DFT results

Task: estimate the rSCAN result for Ta3Nb3C2N4 [P-3m1].
Answer: volume per atom 10.8 Å3/atom

Q: What does WC give for HfW2NbC4 [Pmm2]?
A: The volume per atom is 11.2 Å3/atom.

Task: estimate the GGA-PBEsol result for Cd2Hg6SeSTe6 [R3m].
Answer: volume per atom 32.6 Å3/atom

Task: estimate the PET-OMat-S (machine-learned potential) result for Ru2IrNi [P2/m] (at 5 GPa).
Answer: volume per atom 13.1 Å3/atom

Q: What does GGA-PBE give for CoAl2 [P-3m1] (FM)?
A: The volume per atom is 13.7 Å3/atom.

Q: What does GFN1-xTB (tight binding) give for AlB7N8 [Fmm2] (remark: doubtful: it relaxed to a cell whose proportions differ from the given one's by over 8%)?
A: The volume per atom is 10.4 Å3/atom.

Task: estimate the PET-OMat-S (machine-learned potential) result for NbWAl6 [P4/mmm].
Answer: volume per atom 15.6 Å3/atom

Q: What does GGA-PBE give for Pt2CuAl5 [Pm]?
A: The volume per atom is 15.1 Å3/atom.